First-principles data

r²SCAN+rVV10 predicts that one cadmium atom on a free-standing graphene sheet with a 21.8° tilt boundary of 5- and 7-membered carbon rings (adsorbed state, relaxed) has a net atomic charge of Cd from Bader analysis of 0.03 e, a Hirshfeld magnetic moment of Cd of 0.00 μB, a net magnetic moment (spin) of 0 μB and a shortest Cd-C distance of 3.41 Å.
DFT (r2SCAN) predicts that interstitial Cd in amorphous Al₂O₃ (q = +2, ensemble mean over amorphous models, lowest-energy site in each) (remark: a learned potential made the glass) has a net atomic charge of Cd from Bader analysis of 1.31 e and a net magnetic moment (spin) of 0 μB.
DFT (r2SCAN) gives an extra Cd atom in hydrogenated amorphous silicon carbonitride (SiCN:H) with 39% H (charge 0, mean over cells) (remark: the glass is a bond-switching model) a Bader net charge qB of Cd at the initial site of the migration path of 0.17 e, a net spin moment at the initial site of the migration path of 0 μB, a NN distance of Cd (initial state, IS, of the migration path) of 2.61 Å and an E_strain of the glass (initial state of migration) of 0.73 eV.
r²SCAN+rVV10 predicts that a single Cd atom adsorbed on unsupported monolayer h-BN with an O-substituted B vacancy (3 rim sites occupied by O) (adsorbed state, relaxed) has a net atomic charge of Cd from Bader analysis of 0.04 e, a Hirshfeld magnetic moment of Cd of 0.00 μB, a net magnetic moment (spin) of 0 μB and a shortest Cd-O distance of 3.24 Å.